NaSr15Cu8O24 (C2)
functional: r2SCAN+U
B0: 104 GPa

CaNi₆Si₄ (P6̄m2, no. 187)
functional: DFT-r2SCAN
B0: 172 GPa

MnIrAl₂ (P4/mmm, no. 123)
functional: DFT-r2SCAN
B0: 141 GPa

Er₂Ni₃Si₅ (Ibam, no. 72)
functional: DFT-r2SCAN
B0: 148 GPa

MnFeB2 (P21/m)
functional: DFT-r2SCAN
B0: 234 GPa

NaNb₆Se₈ (P3̄, no. 147)
functional: r2SCAN+rVV10
B0: 89 GPa

Sr₂Au₆Zn₃ (R3̄c, no. 167)
functional: DFT-r2SCAN
B0: 87 GPa

LaNiZn4 (P-6m2)
functional: DFT-r2SCAN
B0: 92 GPa

LiUO3 (R3c)
functional: r2SCAN+U
B0: 92 GPa

Rb₂Ag₂SnSe₄ (C222, no. 21)
functional: r2SCAN+rVV10
B0: 20 GPa

Nb₇Ga₂₄Bi (P4/mmm, no. 123)
functional: DFT-r2SCAN
B0: 121 GPa

C₆N₁₆ (P6₃/m, no. 176)
functional: r2SCAN+rVV10
B0: 15 GPa

Zr₄Al₃ (P6/mmm, no. 191)
functional: DFT-r2SCAN
B0: 112 GPa

PdSi (P4/nmm, no. 129)
functional: DFT-r2SCAN
B0: 165 GPa

Sc₃Al (P6₃/mmc, no. 194)
functional: DFT-PBEsol
B0: 68 GPa

AuGeTe (Pca21)
functional: DFT-r2SCAN
B0: 76 GPa

NaErGeO₄ (Pnma, no. 62)
functional: DFT-r2SCAN
B0: 101 GPa

Nb3Ni3C (Fd-3m)
functional: DFT-r2SCAN
B0: 219 GPa

TmCo₂Ge₂ (I4/mmm, no. 139)
functional: DFT-r2SCAN
B0: 117 GPa

Dy₂BiFeO₇ (Imma, no. 74)
functional: r2SCAN+U
B0: 176 GPa

MnCo₃B₄ (Pm, no. 6)
functional: DFT-r2SCAN
B0: 269 GPa

AgGaTeSe (I2₁2₁2₁, no. 24)
functional: r2SCAN+rVV10
B0: 52 GPa

TlGe₃SbTe₅ (Cm, no. 8)
functional: r2SCAN+rVV10
B0: 30 GPa

Sr₃Ca₂Bi₃ (P6₃/mcm, no. 193)
functional: r2SCAN+rVV10
B0: 34 GPa